We ran RPBE on the Σ43 (335)[1-10] symmetric tilt grain boundary in fcc Rh (remark: not checked against measurements; a lower structure may exist; may depend on the cell's size) and found that its work of separation is 3.04 J/m². We ran RPBE on the Σ51 (117)[1-10] symmetric tilt grain boundary in bcc Mo (remark: not checked against measurements) and found that its work of separation is 4.08 J/m².